Simulation summary

Within ωB97X-D3(BJ), the gas-phase protolysis PtH2(CH3)Cp + H2 → PtH3Cp + CH4 is found to have a Pt-H distance (new bond in the first product) of 1.55 Å, a Pt-H Mayer bond order (new bond in the first product) of 0.88, a Hirshfeld charge on the Pt in the first product of 0.25 e, a H-C distance (new bond in the second product) of 1.10 Å and a H-C Mayer bond order (new bond in the second product) of 1.00.